Calculated properties

Experiment gives Sn (white (β), I41/amd) a density of 7.28 g/cm³ (298 K).
Task: estimate the GGA-PBE result for face-centered cubic tin.
Answer: volumetric mass density 7.042 g/cm3, average nearest-neighbor distance 3.408 angstrom, unit-cell edge length a 4.820 angstrom and shortest Sn–X distance (X any atom) 3.408 angstrom

Q: What does GLLB-SC give for Sn3SiO8 (Cmmm) (+2% uniaxial strain along [001])?
A: The electron effective mass m* is 0.25 m_0.

Task: estimate the PET-MAD-S 1.6 (machine-learned potential) result for In4AsN3 (P-43m) (uniaxially strained by +0.75% along [111]) (remark: without LO-TO splitting).
Answer: highest optical phonon frequency at Γ 475 cm^-1

Q: What does GGA-PBEsol give for tetragonal barium titanate (P4mm) ((110) biaxial strain, ε = -1%)?
A: The lattice strain Δd/d_0 of the (110) planes is 0.549 %.

Q: What does r2SCAN+rVV10 give for HfGeSi2O8 (Immm)?
A: The electron effective mass m* is 0.39 m_0.

Task: estimate the GW (G0W0 from PBEsol) result for GaAlN2 (R3m).
Answer: calculated E_g (direct) 3.865 eV

Task: estimate the r²SCAN result for WTaAl10 (P312) (remark: doubtful).
Answer: electronic DOS in a window of about ±0.4 eV centered on the Fermi energy 0.256 states/eV per atom

Task: estimate the WC result for Ge3SiO8 (Cmmm).
Answer: calculated E_g 1.80 eV